- monoclinic TaBiBa2O6 in No. 12, H interstitial, growth conditions giving the lowest defect formation energy: r²SCAN with HSE06 band edges (remark: The perfect crystal gains by a distortion that a defect or a carrier set off in another calculation, so it is probably unstable at 0 K, and these numbers are for the undistorted form) defect formation energy at mid-gap 1.41 eV